First-principles data

crystal; case; functional; remark; result
Al2O3(0001) (α phase, bare surface); "band of the symmetric Mo-F stretch of F bonded to Mo (mixed with the Al-O stretch of O bonded to three Al and Mo; one mode per cell) at the reacting site after the step MoF6 → MoF5* + F*, 1.4 nm² supercell"; r²SCAN+rVV10; the product may have lower forms; "average length of the bonds undergoing the stretching vibration 1.844 Å; bond-projected interatomic force constant in Cartesian coordinates 22.9 eV/Å²"
otherwise pristine 2×1-reconstructed silicon (001) surface; band of the Si-Cl stretch of Cl bonded to Si (one mode per cell) at the reacting site before the step Cl* + H* → HCl(g) (at neighbouring atoms of two dimers in one row (Si-Cl and Ge-H)), 2.4 nm² supercell; rev-vdW-DF2; -; average length of the bonds undergoing the stretching vibration 2.099 Å
H-terminated Ge(110) (apart from the reaction site); band of the Ge-H stretch of GeH bonded to three Ge (2 modes per cell) at the reacting site after the step B2H6(g) → BH3* + BH3(g) (at two bonded surface atoms (bare Ge and bare Ge)), 1.4 nm² supercell; GGA-PBEsol; the product may have lower forms; average length of the bonds undergoing the stretching vibration 1.551 Å
InGaZnO4 (amorphous, surface OH: 6.9 nm⁻²); "band of the antisymmetric Ga-O stretch of O bonded to three Ga and Zn (mixed with the Zn-O stretch of O bonded to three Ga and Zn; one mode per cell) at the reacting site before the step O-GaMe2* + H2O → O-GaMe(OH)* + CH4 (earlier: GaMe3 binds at O-H and loses Me as CH4), 1.2 nm² supercell"; rev-vdW-DF2; one small patch, and a learned potential made the glass; average length of the bonds undergoing the stretching vibration 2.026 Å